DFT results

Q: What does GGA-PBEsol give for ScBN2 [P-6m2]?
A: The enthalpy of formation is -0.27 eV per atom.

Q: What does MACE-MPA-0 (machine-learned potential) give for HfTiV2O8 [P2] ((001)-plane biaxial strain: -0.8%)?
A: The average volume per atom is 12.3 Å3/atom.